Simulation summary

compound, space group, case, functional, remark, result
InGa₅N₆, Cm, uniaxial [100] strain of +3%, DFT-PBEsol, -, unit-cell parameter a 12.31 Å; lattice parameter b 3.216 Å; unit cell dimension c 7.644 Å; D_calc 6.229 g/cm^3; mean NN distance 1.966 Å; shortest Ga–X distance (X in the first shell) 1.937 Å
ZrSSe, -, "sheet, +1% biaxial strain in its plane", DFT-PBE, doubtful, EA 5.15 eV
Ru2FeSi, Fm-3m, -, DFT-PBEsol, without LO-TO splitting, top zone-centre optical mode 306 cm^-1
AuCd, P6₃/mmc, -, DFT-PBE, -, mean NN distance 2.822 Å; unit-cell parameter a 4.404 Å; unit cell dimension c 5.506 Å; mean distance d_avg of the 6 nearest atoms from the Cd site 2.892 Å
Hf₄AlN₃, P6₃/mmc, "biaxially strained by +1.5% in the (0001) plane, cell otherwise fixed", DFT-PBEsol, -, DOS within ~0.4 eV of EF 0.243 states/eV per atom
Zr4MoN5, R-3m, -, MACE-MPA-0 (machine-learned potential), -, formation energy per atom -1.42 eV per atom
TaWO4, Cmmm, +1% biaxial strain in the (001) plane, DFT-PBE, -, distance from Ta to its farthest first-shell neighbor 2.085 Å; εzz (z normal to the (001) plane) -0.716 %
Sc3InAlN5, Cm, +2.4% biaxial strain in the (100) plane, SevenNet-l3i5+D3(BJ) (machine-learned potential), -, atomic volume 11.3 Å^3/atom